DFT results

| formula | symmetry | theory | volume per atom [Å3/atom] |
|---|---|---|---|
| Co₃Rh₅Zn₄B₄ | P1, #1 | PET-OMat-S (machine-learned potential) | 12 |